Computed values

Co<sub>3</sub>Rb<sub>2</sub>S<sub>4</sub> [Ibam, #72], (110) slab, Rb-terminated, with 2 S beneath | r²SCAN | tensile surface stress averaged over directions: 0.1 N/m
m-ZrO<sub>2</sub>, Mg<sub>Zr</sub>-V<sub>O</sub> complex | HSE06 (remark: the host may rearrange around Mg_Zr–v_O(+2)) | transition level above valence band (+2/0): 1.06 eV | transition level below conduction band (+2/0): 4.15 eV
TlTh<sub>2</sub> [I4/mcm, #140], (110) slab, terminated by 2 Th, with Th beneath | r²SCAN | work function: 2.84 eV
Tl<sub>2</sub>TeO<sub>3</sub> [P2<sub>1</sub>/c, #14], Sb<sub>Te</sub> | HSE06 | transition level above valence band (+1/-1): 1.17 eV | transition level below conduction band (+1/-1): 1.93 eV
TaTiO<sub>4</sub> [I4<sub>1</sub>md, #109], (310) slab, terminated by 2 O, with TiTa beneath, from the bulk band edges | HSE06 | ionization potential: 6.05 eV
C<sub>14</sub>H<sub>11</sub>LiO<sub>4</sub> [P-1, #2], Cl<sub>O</sub>, on the 2i (0.34, 0.28, 0.1) site | HSE06 | transition level above valence band (+1/0): 2.81 eV | transition level below conduction band (+1/0): 1.63 eV
Ni3ZnB2 [C2/m], (20-1) surface, ending in B over Ni | r²SCAN | tensile surface stress averaged over directions: 2.7 N/m
ThPSe [P4/nmm, #129], (102) slab, ThP-terminated, with 2 Se beneath | r²SCAN | work function: 3.56 eV
Sc<sub>2</sub>C<sub>3</sub>N<sub>6</sub> [R-3c, #167], (01-12) slab, N-terminated, with C beneath | r²SCAN | surface energy: 0.55 J/m2
Ga3AlP4 [I-42m], P on Al's site, in the growth that favours it most | r²SCAN with HSE06 band edges | formation energy with Fermi level at valence band top (charge +2): -0.41 eV | formation energy with Fermi level at valence band top (charge +1): 0.68 eV | formation energy with Fermi level at valence band top (charge 0): 2.07 eV | formation energy with Fermi level at valence band top (charge -1): 4.09 eV | formation energy with Fermi level at valence band top (charge -2): 6.56 eV | formation energy with Fermi level at valence band top (charge -3): 9.66 eV
Al<sub>2</sub>Ca<sub>2</sub>O<sub>5</sub> [Fmmm, #69], H<sub>i</sub> | r²SCAN with HSE06 band edges | transition level above valence band (+1/-1): 2.92 eV | transition level below conduction band (+1/-1): 2.23 eV
Ge<sub>8</sub>Se<sub>7</sub>S [P-1, #2], V<sub>S</sub> | r²SCAN+rVV10 with HSE06 band edges (remark: further charges may be stable) | zero phonon line (hole capture at charge -1): 0.81 eV | relaxation energy (hole capture at charge -1): 0.43 eV | mean phonon energy (hole capture at charge -1): 11 meV | lower bound on the Huang Rhys factor (hole capture at charge -1): 39.7 | classical barrier to nonradiative capture (hole capture at charge -1): 0.09 eV | emission peak if radiative (hole capture at charge -1): 0.39 eV